Calculated properties

Calculations on SnGe₃C (Imm2) with MACE-MPA-0 (machine-learned potential) yield a VRH shear modulus G of 26.57 GPa, a VRH-averaged elastic modulus E of 70.44 GPa, a ν (Hill average) of 0.326, a polycrystalline longitudinal sound velocity of 4.125 km s⁻¹, a transverse acoustic velocity v_T in polycrystalline form of 2.098 km s⁻¹ and a θ_D from the mean sound velocity of 261.5 K.
Calculations on MgCdCu₄O₆ (Pmm2) with SevenNet-0 (machine-learned potential) yield a VRH shear modulus G of 31.28 GPa, a VRH-averaged elastic modulus E of 82.08 GPa, a ν (Hill average) of 0.312, a polycrystalline longitudinal sound velocity of 4.401 km s⁻¹, a transverse acoustic velocity v_T in polycrystalline form of 2.301 km s⁻¹ and a θ_D from the mean sound velocity of 340.5 K.
Calculations on Hf₃Co₂Ni₂Si₅ (Pmm2) with SevenNet-l3i5 (machine-learned potential) yield a VRH shear modulus G of 37.68 GPa, a VRH-averaged elastic modulus E of 104.5 GPa, a ν (Hill average) of 0.387, a polycrystalline longitudinal sound velocity of 5.005 km s⁻¹, a transverse acoustic velocity v_T in polycrystalline form of 2.149 km s⁻¹ and a θ_D from the mean sound velocity of 290.3 K.
With PET-OMAD-S (machine-learned potential), we obtain for Nb4Al3 (P6/mmm) a VRH shear modulus G of 86.71 GPa, a VRH-averaged elastic modulus E of 217.9 GPa, an elastic stiffness coefficient c11 of 260.4 GPa, an elastic stiffness coefficient c12 of 90.30 GPa, an elastic stiffness coefficient c13 of 83.47 GPa and an elastic stiffness coefficient c33 of 309.0 GPa.
Calculations on ScCuGe (P63/mmc) with PET-OMat-S (machine-learned potential) yield a VRH shear modulus G of 64.02 GPa, a VRH-averaged elastic modulus E of 157.3 GPa, an elastic stiffness coefficient c11 of 224.3 GPa, an elastic stiffness coefficient c12 of 72.14 GPa, an elastic stiffness coefficient c13 of 55.83 GPa and an elastic stiffness coefficient c33 of 110.1 GPa.
Calculations on Na₂SiS₃ (Cmc2₁) with PET-MAD-S 1.6 (machine-learned potential) yield a VRH shear modulus G of 12.91 GPa, a VRH-averaged elastic modulus E of 34.14 GPa, a ν (Hill average) of 0.322, a polycrystalline longitudinal sound velocity of 4.987 km s⁻¹, a transverse acoustic velocity v_T in polycrystalline form of 2.553 km s⁻¹ and a θ_D from the mean sound velocity of 296.0 K.
Calculations on Mn₂Fe₃Co₂ (Cm) with PET-OMat-S (machine-learned potential) yield a VRH shear modulus G of 78.76 GPa, a VRH-averaged elastic modulus E of 203.8 GPa, a ν (Hill average) of 0.293, a polycrystalline longitudinal sound velocity of 5.691 km s⁻¹, a transverse acoustic velocity v_T in polycrystalline form of 3.076 km s⁻¹ and a θ_D from the mean sound velocity of 456.0 K.
Calculations on ZnIrF₆ (P3̄1c) with SevenNet-0 (machine-learned potential) yield a VRH shear modulus G of 15.80 GPa, a VRH-averaged elastic modulus E of 40.23 GPa, an elastic stiffness coefficient c11 of 46.12 GPa, an elastic stiffness coefficient c12 of 12.88 GPa, an elastic stiffness coefficient c13 of 23.24 GPa and an elastic stiffness coefficient c33 of 63.64 GPa.
Calculations on GaS (Fm3̄m) (in the GaSe lattice) with PET-MAD-S 1.6 (machine-learned potential) yield a VRH shear modulus G of 9.34 GPa, a VRH-averaged elastic modulus E of 25.43 GPa, an elastic stiffness coefficient c11 of 31.23 GPa, an elastic stiffness coefficient c12 of 30.52 GPa, an elastic stiffness coefficient c44 of 29.44 GPa and a ν (Hill average) of 0.362.
With PET-OMat-S (machine-learned potential), we obtain for Ag4In3Sn3 (P3m1) a VRH shear modulus G of 7.77 GPa, a VRH-averaged elastic modulus E of 22.16 GPa, an elastic stiffness coefficient c11 of 55.98 GPa, an elastic stiffness coefficient c12 of 51.32 GPa, an elastic stiffness coefficient c13 of 38.88 GPa and an elastic stiffness coefficient c33 of 80.89 GPa.
With WC, we obtain for CaLiSeF (P4/nmm) a VRH shear modulus G of 32.88 GPa, a VRH-averaged elastic modulus E of 82.12 GPa, an elastic stiffness coefficient c11 of 114.3 GPa, an elastic stiffness coefficient c12 of 21.28 GPa and an elastic stiffness coefficient c13 of 33.88 GPa.
Calculations on Pb₄S₂SeTe (R3m) (10% unlike-species pairs, R3m ordering) with SevenNet-0 (machine-learned potential) yield a VRH shear modulus G of 20.25 GPa, a VRH-averaged elastic modulus E of 52.63 GPa, a maximum phonon frequency at Γ (simulation cell) of 217.8 cm-1, an energy relative to the R3̄m ordering with 40% unlike pairs of 2.101 meV atom⁻¹, a ν (Hill average) of 0.299 and a polycrystalline longitudinal sound velocity of 3.039 km s⁻¹.
Calculations on GaAl3AsSb3 (P3m1) with PET-OMAD-S (machine-learned potential) yield a VRH shear modulus G of 28.20 GPa, a VRH-averaged elastic modulus E of 71.85 GPa, an elastic stiffness coefficient c11 of 90.68 GPa, an elastic stiffness coefficient c12 of 36.46 GPa, an elastic stiffness coefficient c13 of 27.94 GPa and an elastic stiffness coefficient c33 of 110.8 GPa.
Calculations on Ce₂Co₂SnGeH₂ (P4mm) with SevenNet-l3i5 (machine-learned potential) yield a VRH shear modulus G of 27.98 GPa, a VRH-averaged elastic modulus E of 75.49 GPa, an elastic stiffness coefficient c11 of 138.0 GPa, an elastic stiffness coefficient c12 of 76.49 GPa, an elastic stiffness coefficient c13 of 66.09 GPa and an elastic stiffness coefficient c33 of 86.81 GPa.
With PET-OMAD-S (machine-learned potential), we obtain for Rb₂KI₃Br₆ (C2/m) a VRH shear modulus G of 3.19 GPa, a VRH-averaged elastic modulus E of 8.77 GPa, a ν (Hill average) of 0.374, a polycrystalline longitudinal sound velocity of 1.963 km s⁻¹, a transverse acoustic velocity v_T in polycrystalline form of 0.881 km s⁻¹ and a θ_D from the mean sound velocity of 89.59 K.
Calculations on Ca₂LuAgTe₄ (P2/m) with PET-MAD-S 1.6 (machine-learned potential) yield a VRH shear modulus G of 21.68 GPa, a VRH-averaged elastic modulus E of 56.39 GPa, a ν (Hill average) of 0.301, a polycrystalline longitudinal sound velocity of 3.552 km s⁻¹, a transverse acoustic velocity v_T in polycrystalline form of 1.897 km s⁻¹ and a θ_D from the mean sound velocity of 202.8 K.
Calculations on SrSbO₃ (C2/m) with DFT-r2SCAN yield a VRH shear modulus G of 48.99 GPa, a VRH-averaged elastic modulus E of 131.8 GPa, a ν (Hill average) of 0.345, a polycrystalline longitudinal sound velocity of 5.891 km s⁻¹ and a transverse acoustic velocity v_T in polycrystalline form of 2.866 km s⁻¹.
Calculations on Fe₅CoNi (Cm) with MEAM (force field) yield a VRH shear modulus G of 69.47 GPa, a VRH-averaged elastic modulus E of 185.3 GPa, a ν (Hill average) of 0.334, a polycrystalline longitudinal sound velocity of 5.866 km s⁻¹, a transverse acoustic velocity v_T in polycrystalline form of 2.930 km s⁻¹ and a θ_D from the mean sound velocity of 431.9 K.
Calculations on LiIrSe₂ (P3̄m1) (under an applied pressure of 4 GPa) with DFT-r2SCAN yield a VRH shear modulus G of 49.04 GPa, a VRH-averaged elastic modulus E of 124.0 GPa, an elastic stiffness coefficient c11 of 202.4 GPa, an elastic stiffness coefficient c12 of 74.96 GPa and an elastic stiffness coefficient c13 of 53.91 GPa.
With DFT-PBEsol, we obtain for In₂Ga₂PSb₃ (P4̄m2) a VRH shear modulus G of 27.43 GPa, a VRH-averaged elastic modulus E of 69.99 GPa, an elastic stiffness coefficient c11 of 93.19 GPa, an elastic stiffness coefficient c12 of 23.36 GPa, an elastic stiffness coefficient c13 of 39.12 GPa and an elastic stiffness coefficient c33 of 78.40 GPa.
Calculations on Nb2Ni (Fmmm) (on the lattice of Nb2Pd) with PET-OMat-S (machine-learned potential) yield a VRH shear modulus G of 39.84 GPa, a VRH-averaged elastic modulus E of 107.8 GPa, a ν (Hill average) of 0.352, a polycrystalline longitudinal sound velocity of 4.707 km s⁻¹, a transverse acoustic velocity v_T in polycrystalline form of 2.248 km s⁻¹ and a θ_D from the mean sound velocity of 291.8 K.
With PET-OMAD-S (machine-learned potential), we obtain for Hf₃Zr₂TaN₆ (P3m1) a VRH shear modulus G of 147.0 GPa, a VRH-averaged elastic modulus E of 369.0 GPa, an elastic stiffness coefficient c11 of 457.9 GPa, an elastic stiffness coefficient c12 of 153.8 GPa, an elastic stiffness coefficient c13 of 144.5 GPa and an elastic stiffness coefficient c33 of 462.4 GPa.
Calculations on 3C-BaRuO₃ (under an applied pressure of 12 GPa) with PET-OMat-S (machine-learned potential) yield a VRH shear modulus G of 84.35 GPa, a VRH-averaged elastic modulus E of 221.5 GPa, an elastic stiffness coefficient c11 of 300.6 GPa, an elastic stiffness coefficient c12 of 145.5 GPa, an elastic stiffness coefficient c44 of 89.22 GPa and a ν (Hill average) of 0.313.
Calculations on La4AuAg2In (R-3m) with PET-MAD-S 1.6 (machine-learned potential) yield a VRH shear modulus G of 12.21 GPa, a VRH-averaged elastic modulus E of 34.18 GPa, an elastic stiffness coefficient c11 of 72.48 GPa, an elastic stiffness coefficient c12 of 52.48 GPa, an elastic stiffness coefficient c13 of 43.19 GPa and an elastic stiffness coefficient c33 of 85.37 GPa.
Calculations on IrGe (P6₃/mmc) with PET-OMAD-S (machine-learned potential) yield a VRH shear modulus G of 55.67 GPa, a VRH-averaged elastic modulus E of 152.7 GPa, a ΔE relative to Pnma of 56.62 meV atom⁻¹, a ν (Hill average) of 0.372, a polycrystalline longitudinal sound velocity of 4.449 km s⁻¹ and a transverse acoustic velocity v_T in polycrystalline form of 2.010 km s⁻¹.
Measurements on FeSi2 (Cmce) find a Young's modulus of 205 GPa. Calculations on FeSi₂ (Cmce) with DFT-PBEsol yield a VRH shear modulus G of 137.3 GPa, a VRH-averaged elastic modulus E of 333.6 GPa, a ν (Hill average) of 0.215, a polycrystalline longitudinal sound velocity of 8.614 km s⁻¹ and a transverse acoustic velocity v_T in polycrystalline form of 5.191 km s⁻¹.
With PET-OMat-S (machine-learned potential), we obtain for CsTlIn2Cl4 (P2/m) (on the lattice of RbTlIn2Cl4) a VRH shear modulus G of 6.40 GPa, a VRH-averaged elastic modulus E of 17.37 GPa, a ν (Hill average) of 0.356, a polycrystalline longitudinal sound velocity of 2.612 km s⁻¹, a transverse acoustic velocity v_T in polycrystalline form of 1.234 km s⁻¹ and a θ_D from the mean sound velocity of 126.4 K.
With SevenNet-l3i5 (machine-learned potential), we obtain for PdTl₆ (P4/mmm) a VRH shear modulus G of 3.98 GPa, a VRH-averaged elastic modulus E of 11.41 GPa, an elastic stiffness coefficient c11 of 34.19 GPa, an elastic stiffness coefficient c12 of 30.35 GPa, an elastic stiffness coefficient c13 of 25.17 GPa and an elastic stiffness coefficient c33 of 33.10 GPa.
With SevenNet-l3i5 (machine-learned potential), we obtain for Ca₂MgAuN (P4/mmm) a VRH shear modulus G of 31.93 GPa, a VRH-averaged elastic modulus E of 81.26 GPa, an elastic stiffness coefficient c11 of 109.1 GPa, an elastic stiffness coefficient c12 of 26.22 GPa, an elastic stiffness coefficient c13 of 34.87 GPa and an elastic stiffness coefficient c33 of 128.2 GPa.
With PET-OMat-S (machine-learned potential), we obtain for YFe₂C₂ (I4/mmm) a VRH shear modulus G of 81.04 GPa, a VRH-averaged elastic modulus E of 207.3 GPa, an elastic stiffness coefficient c11 of 294.2 GPa, an elastic stiffness coefficient c12 of 69.62 GPa, an elastic stiffness coefficient c13 of 114.2 GPa and an elastic stiffness coefficient c33 of 226.2 GPa.
With MACE-MPA-0 (machine-learned potential), we obtain for Cr₇Ga (I4/mmm) a VRH shear modulus G of 118.4 GPa, a VRH-averaged elastic modulus E of 294.5 GPa, an elastic stiffness coefficient c11 of 346.1 GPa, an elastic stiffness coefficient c12 of 131.0 GPa, an elastic stiffness coefficient c13 of 106.5 GPa and an elastic stiffness coefficient c33 of 341.5 GPa.
Calculations on MnPd₅Si (P4/mmm) with MACE-MPA-0 (machine-learned potential) yield a VRH shear modulus G of 62.19 GPa, a VRH-averaged elastic modulus E of 163.9 GPa, an elastic stiffness coefficient c11 of 210.3 GPa, an elastic stiffness coefficient c12 of 125.5 GPa, an elastic stiffness coefficient c13 of 112.2 GPa and an elastic stiffness coefficient c33 of 227.8 GPa.